Calculated properties

Compound & Space group & Case & Functional & Remark & Result \\
\hline
initially bare TiN(100), then modified (N replaced by O: 1.4 per nm²) & - & recoil ejection of Ti from the surface, kick along the outward normal to the Ti atom, which has 4 Ti-N and 1 Ti-O bonds to the surface and lies 0.20 Å below the highest atom, 0.71 nm² cell at 0 K, one trajectory after a recoil of 8.854 eV & r²SCAN molecular dynamics & - & outward normal displacement of Ti at t = 106.56 fs 3.52 angstrom; outward normal displacement of Ti at t = 137.43 fs 4.02 angstrom \\
thermal ALD of NiSi on Ni/Si-terminated NiSi(010) (axes b < a < c) from NiCl2, then SiH2Cl2 & - & doses: 10 Pa for 2 s then 100 Pa for 10 s, with 5 s purges & a mean-field microkinetic model on optB88-vdW//rev-vdW-DF2 (worse than guessing on published processes) & this model missed its lab check; growth may be false or begin too cold, as the functionals may put it too far downhill; growth from the precursor alone may be false; some by-products' volatility is assumed; saturation is unsure, as dense layers rebuild the surface; a dose's limit may be the assumed depth at some temperatures & lower bound of the atomic layer deposition temperature window, scanned over 50–400 °C 75 °C \\
a-GeSe₂ & - & reaction Ge-Se + HCl → Ge-Cl + H-Se of one molecule with one Ge-Se bond, scission of a representative 2.35 Å bond, with 4 Se around the attacked germanium and 2 Ge subtending 107° at the leaving selenium & r²SCAN on r²SCAN+rVV10 geometries & the same calculation in r2SCAN+rVV10 missed its lab check on reaction energies; a learned potential made the glass & energy of reaction from the separated gas molecule and glass, negative when energetically favored 0.67 eV \\
O interstitial near the o-HfO₂(100)/a-SiO₂ interface & - & 5.6 Å into the orthorhombic HfO2 from interface 2, bonded to 3 Hf + 1 O at charge 0, bonded to 3 Hf at charge -2 & TASK & one site in one model; a metastable level in HSE06; the same calculation in HSE06 missed its lab check & E(0/-1) − E_v, orthorhombic HfO₂ 2.05 eV; E(-1/-2) − E_v, orthorhombic HfO₂ 1.18 eV \\
hydroxylated α-Al2O3(0001), with 15.3 bridging OH per nm² & - & reaction O-H* + ZrI4 → O-ZrI3* + HI (first ligand exchange), 1.37 nm² cell & RPBE//r²SCAN+rVV10 & r2SCAN+rVV10 missed its lab check on barriers; a higher saddle may lie on the way; a lower path may exist & E(TS) − E(adsorbed reactants) 1.60 eV; TS energy relative to isolated reactants 1.09 eV; E_a,rev (from adsorbed products) 1.09 eV \\
AlP (F-43m) with Be on 1.56% of the Al sites (3.8×10²⁰ cm⁻³) & - & periodic array of neutral dopants, at the undoped r2SCAN lattice, no spin-orbit coupling & r2SCAN & not checked against measurements & valence band maximum minus Fermi energy for the pristine crystal with an equal number of holes in the rigid-band picture 0.080 eV; DOS at the Fermi level in the rigid-band approximation (undoped host, same hole density) 6.9e+21 per eV per cm³ \\
the reaction CCOH* → CCO* + H* on Ir(100) & - & - & rev-vdW-DF2 & - & O-H bond length in the transition state (breaking bond) 1.37 angstrom; imaginary frequency of the transition state (magnitude, rigid slab) 1603 cm^-1; Bader charge on the adsorbate in the transition state (net) -0.44 e; zero-point vibrational energy correction to the forward reaction barrier -0.22 eV \\
gaseous SbCl2(SH) & - & name: dichloro(sulfanyl)antimony & binary-encounter-Bethe (BEB) theory on G0W0 levels//ωB97X-D3(BJ) & not checked against measurements & total electron impact ionisation cross-section at 12 eV 0.623 Å²; total electron impact ionisation cross-section at 15 eV 2.98 Å²; total electron impact ionisation cross-section at 20 eV 6.97 Å²; total electron impact ionisation cross-section at 30 eV 11.9 Å²; total electron impact ionisation cross-section at 50 eV 15.3 Å²; total electron impact ionisation cross-section at 70 eV 15.5 Å² \\
a free-standing (101) film of 6 cation layers cut from tetragonal (P42/nmc) ZrO2 & - & indexed on a 3.6 × 3.6 × 5.2 Å cell, bare, doped with 2 Lu for Zr and 1 O vacancy per 45 Å² cell, dopants in the outermost cation layer & r²SCAN+rVV10 & not checked against measurements & average change in bond vectors upon doping, cation layer 1 counted from the surface near the dopants 0.47 angstrom; average change in bond vectors upon doping, cation layer 2 counted from the surface near the dopants 0.23 angstrom; average change in bond vectors upon doping, cation layer 3 counted from the surface near the dopants 0.06 angstrom; average change in bond vectors upon doping, cation layer 4 counted from the surface near the dopants 0.02 angstrom; average change in bond vectors upon doping, cation layer 5 counted from the surface near the dopants 0.02 angstrom; average change in bond vectors upon doping, cation layer 6 counted from the surface near the dopants 0.05 angstrom \\
amorphous In-Zn oxide (In:Zn = 1:3) & - & O atom (bonded to 2 In and 2 Zn; 2.78 Å from the defect) at an O vacancy holding one H (charge -1; as H on metal; the missing O was bonded to 1 In and 3 Zn; nearest metals Zn at 1.3 Å, In at 2.0 Å, Zn at 2.1 Å, Zn at 2.3 Å and Zn at 3.1 Å) & LAK on r²SCAN geometries & such values missed their lab check; a learned potential made the glass; it may ionize in a larger cell; metals trap two of the electrons, and in HSE06 such forms are almost never as stable as charge +1 & ¹⁷O NMR quadrupolar coupling parameter C_Q 1.62 MHz \\
the reaction SiF3CH3* → SiF2CH3* + F* on Mo/Si-terminated tetragonal MoSi2(110) & - & - & r²SCAN+rVV10//rev-vdW-DF2 & the same calculation in rev-vdW-DF2 missed its lab check; DFT didn't follow the whole path & activation barrier relative to the adsorbed reactant 0.70 eV; transition-state level on the energy profile, with the gas-phase reactant as zero 0.20 eV \\
amorphous oxide of Ga and Zn in the atomic ratio 1:5 & - & O atom (bonded to 4 Zn; 3.16 Å from the defect) at an O vacancy (charge 0; the missing O was bonded to 5 Zn; nearest metals Zn at 1.9 Å, Zn at 2.0 Å, Zn at 2.1 Å, Zn at 2.4 Å and Zn at 2.6 Å) & r2SCAN & not checked against measurements; a learned potential made the glass; with the core hole its sign may differ & initial-state contribution to the O 1s binding energy shift from the average over O atoms in the defect-free film -0.34 eV; initial-state oxygen 1s core-electron binding energy minus that of the same atom without the defect 0.20 eV \\
amorphous 1:3:6 indium-gallium-zinc oxide & - & O atom (bonded to 2 In and 2 Zn; 2.80 Å from the defect) at an O vacancy holding one H (charge -1; as H on metal; the missing O was bonded to 3 In and 1 Zn; nearest metals In at 2.1 Å, Zn at 2.3 Å, In at 2.4 Å, In at 2.4 Å and In at 3.1 Å) & LAK on r²SCAN geometries & such values missed their lab check; a learned potential made the glass; it may ionize in a larger cell; metals trap two of the electrons, and in HSE06 such forms are almost never as stable as charge +1 & ¹⁷O NMR quadrupolar coupling parameter C_Q 3.08 MHz \\
α-cristobalite SiO2(101) with 4.9 single silanols per nm² & - & band of the Si-O stretch of OH bonded to Si (mixed with the bend of OH bonded to Si; motion of the slab's own bonds; 5 modes per cell) at the reacting site before the step O-H* + InMe3 → O-InMe2* + CH4, 1.6 nm² cell & PBEsol & such values missed their lab check in r2SCAN+rVV10 & intensity-weighted band centre (harmonic) 905 cm^-1 \\
TaB2 & P6/mmm & interstitial V & RPBE on r²SCAN geometries & not checked against measurements; it pushes an atom of B off its site & solution energy of V relative to bulk V 7.33 eV \\
argutite (GeO₂) & - & substitutional N impurity at the O site, net magnetization 0 μB (q = +3), 1 μB (q = +2) & HISS & it has rearranged away from the named sites; one charge is never the lowest (negative U); the same atoms are lower as another defect & ΔQ (+3/+2) 5.35 amu^½ Å; largest atom displacement on changing charge state, +3/+2 0.68 angstrom \\
zinc-blende CdTe & F-43m & Pd on Cd's site, in the growth that favours it most, with chemical potentials relative to the elements of -0.45 eV for Pd and -0.74 eV for Cd & r²SCAN+rVV10 with HSE06 band edges & the defect may not keep this charge in a larger cell; not checked against measurements & E_f(q = +2, E_F = E_VBM) 1.85 eV \\
2H-MoS₂ & - & F–O defect pair (F_S–O_S), 2H polytype, at the measured lattice, charge +1, C3v symmetry, local vibrational mode: the 2nd highest of 3, 2-fold degenerate & r2SCAN & - & change in harmonic vibrational frequency upon ¹⁸O labeling of the ¹⁶O atom of the defect -25.6 cm^-1 \\
TiO₂/HfO₂ superlattice (anatase structure, (100) orientation) & - & 2 and 2 cation planes in turn, stress-free, space group Pmna, the ideal anatase cell's axes & r²SCAN+rVV10 & not checked against measurements; functionals give different space groups & a 3.852 angstrom; lattice constant b 3.922 angstrom; unit-cell dimension c 10.081 angstrom; V/f.u. 38.07 Å3 \\
a-HfAl₂O₅ & - & reaction Al-O + H2 → Al-H + H-O of one molecule with one Al-O bond, at one 1.79 Å bond picked as typical, with the attacked Al bonded to 4 O, and the leaving O to 2 Al and 2 Hf at angles of 107°, 109° and 110° to the bond, with the molecule beside it, before it reacts & r²SCAN+rVV10 & a learned potential made the glass; other bonds change too & Al···O separation of the attacked centre and the leaving atom 1.83 angstrom; distance between the attacked Al and the attacking H of the molecule 2.00 angstrom; r(attacking H···transferred H) 0.75 angstrom; distance between the leaving-group oxygen and the transferring hydrogen 2.30 angstrom \\
rock-salt MgO & - & F–F defect pair (F_O–F_O), charge +1, spin 1/2, about D2h symmetry, nucleus: O with 6 Mg at 2.09 to 2.12 Å, 3.64 Å from the atom with the most spin, mean of 8 alike & PBEsol on HSE06 geometries & this charge is never the stable one; the sign means little, as η is near 1 & electric quadrupole interaction constant eQV_zz/h of O-17 -0.17 MHz \\
diffusion of the pair of substitutional Si and a vacancy on Al sites along the coincidence interface of Al3Sc(111) with Ta-terminated WC-type TaN(0001) & - & commensurate 1:4 interface supercell, rotated 0°, TaN strained -1.6%/-1.6% & PBEsol & the same calculation in r2SCAN missed its lab check; an idealized interface & energy barrier to migration along [101̄] 1.32 eV; energy barrier to migration along [1̄21̄] 1.32 eV; lowest activation energy for migration along the boundary minus that in the bulk 0.26 eV; migration barrier in the easiest direction minus the bulk's, plus the segregation energy 0.24 eV \\
amorphous oxide of In and Ga in the atomic ratio 1:1 & - & O atom (bonded to 2 In and 1 Ga; 3.90 Å from the defect) at an O vacancy holding one H (charge -1; as H on metal; the missing O was bonded to 2 In and 2 Ga; nearest metals Ga at 2.3 Å, In at 2.3 Å, Ga at 2.5 Å, In at 2.7 Å and Ga at 2.8 Å) & r2SCAN & such values missed their lab check; a learned potential made the glass; it may ionize in a larger cell; metals trap two of the electrons, and in HSE06 such forms are almost never as stable as charge +1 & ¹⁷O NMR quadrupolar coupling parameter C_Q 6.15 MHz; EFG asymmetry parameter η 0.19 \\
free-standing (001) slab of monoclinic (P21/c) HfO₂ with 6 cation layers & - & 2×1 cell with bare faces: 2 Dy substituted for Hf, 1 V_O, 53 Å² cell, dopant layer = 2nd cation layer from the surface & PBEsol on r²SCAN+rVV10 geometries & the same calculation in r2SCAN+rVV10 missed its lab check; includes a lasting rearrangement of the host & segregation energy of Dy from the film's middle, negative if favorable -0.371 eV per Dy \\
gaseous GeH3(NEtMe) & - & name: (ethylmethylamino)germane & binary-encounter-Bethe (BEB) theory on G0W0 levels//ωB97X-D3(BJ) & this method missed its lab check & total electron ionization (EI) cross-section maximum 16.1 Å² \\
InGaZnO₄ (amorphous, surface OH: 6.9 nm⁻²) & - & band of the bend of OH bonded to Ga (the lower in wavenumber of 2 such; one mode per cell) at the reacting site after the step O-H* + O-AlMe2* → (O)2AlMe* + CH4 (earlier: AlMe3 monomer binds at O-H and loses Me as CH4), simulation cell of 1.2 nm² & rev-vdW-DF2 & not checked against measurements; one small patch, and a learned potential made the glass; the product may have lower forms & out-of-plane IR intensity per cell 6.1 km/mol \\
gaseous SrBr2 & - & name: strontium dibromide & G0W0@ωB97X-D3(BJ)//ωB97X-D3(BJ) & - & binding energy of the occupied level numbered 1 from the HOMO, degenerate sets counted once 10.1 eV \\
freestanding (100)-oriented cubic Fm-3m ZrO₂ thin film with a thickness of 6 cation layers & - & H₂O uptake: 2 per 26 Å² per face & LDA on r²SCAN+rVV10 geometries & not checked against measurements; the film left that phase as it relaxed, and what it became depends on the search & surface excess energy per unit area relative to the parent crystal and gaseous H₂O at 0 K, averaged over both sides -0.848 J/m²; energy with respect to the bulk monoclinic (P21/c) phase and isolated H₂O at 0 K -132.6 meV per cation \\
atomic N adsorbed on Al/Cu-terminated η2-CuAl(001) (axes b < c < a) & - & - & optB88-vdW//rev-vdW-DF2 & the same calculation in rev-vdW-DF2 missed its lab check & formation energy referenced to gas-phase NH₃ and H₂ 0.23 eV \\
amorphous 3:1:1 indium-gallium-zinc oxide & - & H atom (neighbours Zn at 1.63 Å (which has 3 O), In at 1.77 Å (4 O); nearest O at 2.36 and 2.53 Å) at an O vacancy holding one H (charge -1; as H on metal; the missing O was bonded to 2 In and 2 Zn; nearest metals Zn at 1.7 Å, In at 1.9 Å, Zn at 2.2 Å, In at 2.4 Å and Zn at 3.3 Å) & LAK on r²SCAN geometries & such values missed their lab check, which had only other elements; a learned potential made the glass; it may ionize in a larger cell; metals trap two of the electrons, and in HSE06 such forms are almost never as stable as charge +1 & nuclear quadrupole coupling constant C_Q of ²H 0.097 MHz; EFG asymmetry parameter η 0.19 \\
amorphous Ga-Zn oxide (Ga:Zn = 1:2) & - & O atom (of a hydroxyl; neighbours Ga at 1.92 Å (which has 4 O), Zn at 2.12 Å (4 O), Zn at 2.34 Å (5 O); H at 0.974 Å; 0.97 Å from the defect) at interstitial H (charge -1; as a hydroxyl; nearest metals Zn at 2.5 Å, Ga at 2.5 Å, Zn at 2.6 Å, Zn at 2.7 Å and Zn at 3.0 Å) & HSE06 on r²SCAN geometries & such values missed their lab check; a learned potential made the glass; metals trap two of the electrons, and in HSE06 such forms are almost never as stable as charge +1; includes a lasting rearrangement of the glass & ¹⁷O NMR quadrupolar coupling parameter C_Q -6.36 MHz; EFG asymmetry parameter η 0.53 \\
SiH4 adsorbed on Ru/Si-terminated CsCl-type RuSi(110) precovered with 6.2 CO per nm² & - & A = 0.97 nm² & rev-vdW-DF2 & this method missed its lab check on clean surfaces; it may split as it lands; an adsorbed state may be short-lived & E_ads − E_ads(clean surface), positive if weaker 0.61 eV \\